1. PbTe₂ (I4/mcm, No. 140): LDA density of states within about 0.2 eV of the Fermi energy 0.182 states/eV per atom, modulus of rigidity (Hill average) 17.46 GPa, E_VRH 46.77 GPa, elastic modulus C11 69.82 GPa, elastic modulus C12 54.82 GPa, elastic modulus C13 35.38 GPa
2. V₃Cr₂C₂N₃ (R3m, No. 160): N12 density of states within about 0.2 eV of the Fermi energy 0.820 states/eV per atom, spin polarisation in the vicinity of the Fermi level 24.14 %, largest on-site spin moment 2.376 μB
3. MgHf₂C (R3m, No. 160), at the lattice parameters of MgTi₂C: PBEsol+SOC density of states within about 0.2 eV of the Fermi energy 0.664 states/eV per atom
4. HfNb₂MoC₄ (C2/m, No. 12), uniaxial strain ε = +1.5% along [001]: LAK density of states within about 0.2 eV of the Fermi energy 0.391 states/eV per atom